[r2SCAN+rVV10] freestanding (001)-oriented Hf0.5Zr0.5O2 thin film 2 cation layers thick, cut from the ferroelectric orthorhombic Pca2_1 phase, 2 O removed per 26 Å² on each side and 2 F added for each one removed, polar axis along [001], Hf and Zr on alternating planes, faces identified by the as-cut polarization (remark: not checked against measurements; the film left that phase as it relaxed, and what it became depends on the search): effective coordination number in cation layer 1 (counted from the polarization's positive face) = 6.9, effective coordination number in cation layer 2 (counted from the polarization's positive face) = 6.9
[r2SCAN+rVV10] freestanding (110)-oriented ZrO2 thin film 8 cation layers thick, cut from the ferroelectric orthorhombic Pca2_1 phase, P ∥ c, 2 × (O → 2 F) per face, 37 Å² cell (remark: not checked against measurements): effective coordination number in cation layer 1 (counted from the surface, mean of both faces) = 5.5, effective coordination number in cation layer 2 (counted from the surface, mean of both faces) = 6.45, effective coordination number in cation layer 3 (counted from the surface, mean of both faces) = 6.5, effective coordination number in cation layer 4 (counted from the surface, mean of both faces) = 6.6
[r2SCAN+rVV10] vacuum-separated HfO2 (100) slab containing 6 cation layers and constructed from the monoclinic structure (space group P21/c), 2 O removed per 27 Å² of each surface, with 2 F added in place of each (remark: not checked against measurements): effective coordination number in cation layer 1 (counted from the surface, mean of both faces) = 6.8, effective coordination number in cation layer 2 (counted from the surface, mean of both faces) = 6.7, effective coordination number in cation layer 3 (counted from the surface, mean of both faces) = 6.7
[r2SCAN+rVV10] a free-standing (10-10) film of 6 cation layers cut from wurtzite (P63mc) ZnO, at -2% biaxial strain, bare (remark: not checked against measurements): effective coordination number in cation layer 1 (counted from the surface, mean of both faces) = 3.4, effective coordination number in cation layer 2 (counted from the surface, mean of both faces) = 4.0, effective coordination number in cation layer 3 (counted from the surface, mean of both faces) = 4.0
[r2SCAN+rVV10] unsupported ultrathin film of alpha-phase Al2O3 (corundum, R-3c) consisting of 6 cation layers parallel to (11-20), indexed with a = 4.8 Å, b = 4.8 Å, c = 13.0 Å, slab cell relaxed in plane, per-area values normalized to the as-cut area, no adsorbates (remark: not checked against measurements): effective coordination number in cation layer 1 (counted from the surface, mean of both faces) = 4.5, effective coordination number in cation layer 2 (counted from the surface, mean of both faces) = 5.7, effective coordination number in cation layer 3 (counted from the surface, mean of both faces) = 5.8
[r2SCAN+rVV10] isolated slab of 3 cation layers cleaved from bulk brookite TiO2 parallel to (100), hkl relative to a 9.2 Å × 5.4 Å × 5.1 Å cell, unpassivated (remark: not checked against measurements): effective coordination number in cation layer 1 (counted from the face with the higher vacuum level) = 4.4, effective coordination number in cation layer 2 (counted from the face with the higher vacuum level) = 5.9, effective coordination number in cation layer 3 (counted from the face with the higher vacuum level) = 4.3
[r2SCAN+rVV10] isolated slab of 4 cation layers cleaved from bulk rutile GeO2 (P42/mnm) along the (110) plane, 2×1 cell of area 36 Å², 2 O on each side replaced one-for-one with NH (remark: not checked against measurements): effective coordination number in cation layer 1 (counted from the surface, mean of both faces) = 5.3, effective coordination number in cation layer 2 (counted from the surface, mean of both faces) = 6.0
[r2SCAN+rVV10] a free-standing (10-10) film of 6 cation layers cut from wurtzite (P63mc) AlN, in-plane lattice relaxed, with areas as cut, bare (remark: not checked against measurements): effective coordination number in cation layer 1 (counted from the surface, mean of both faces) = 3.4, effective coordination number in cation layer 2 (counted from the surface, mean of both faces) = 4.0, effective coordination number in cation layer 3 (counted from the surface, mean of both faces) = 4.0
[r2SCAN+rVV10] free-standing rock-salt (Fm-3m) MgO(110) slab with 10 cation layers, 2×2 supercell, 2 × (O adsorbed as peroxide) per 50 Å² cell on each surface (remark: not checked against measurements): effective coordination number in cation layer 1 (counted from the surface, mean of both faces) = 3.9, effective coordination number in cation layer 2 (counted from the surface, mean of both faces) = 5.9, effective coordination number in cation layer 3 (counted from the surface, mean of both faces) = 5.9, effective coordination number in cation layer 4 (counted from the surface, mean of both faces) = 6.0, effective coordination number in cation layer 5 (counted from the surface, mean of both faces) = 6.0